First-principles data

crystal & case & theory & remark & result \\
\hline
non-crystalline In-Zn oxide of metal composition In:Zn = 5:1 & O atom (bonded to 1 In and 2 Zn; 2.65 Å from the defect) at interstitial H (charge -1; as a hydroxyl; nearest metals Zn at 2.4 Å, Zn at 2.5 Å, In at 2.7 Å, In at 2.7 Å and In at 3.5 Å) & DFT-r2SCAN & not checked against measurements; a learned potential made the glass; it may ionize in a larger cell; metals trap two of the electrons, and in HSE06 such forms are almost never as stable as charge +1; includes a lasting rearrangement of the glass; without the cell's charged background, about 0.2 eV higher per unit of positive charge; with the core hole its sign may differ & O 1s BE shift (initial state only) vs. mean O BE of the defect-free film -0.28 eV; ΔE$_{B}$(O 1s, initial state) with respect to the same site in the defect-free cell 0.14 eV \\
reaction [Ta(O$_{2}$)$_{2}$(OH)$_{2}$(H$_{2}$O)]⁻(aq) ⇌ [Ta(O$_{2}$)$_{2}$(OH)$_{3}$]²⁻(aq) + H⁺(aq) & ligand, in any protonation state: peroxide & ωB97M-V/SMD//B3LYP-D4 with 12 explicit outer waters & this method missed its lab check; the method's mean absolute error on like measurements is 1.6 log units & pKa (25 °C) 8.6; standard free energy of reaction (ΔG°_r, 25 °C) 48.9 kJ/mol \\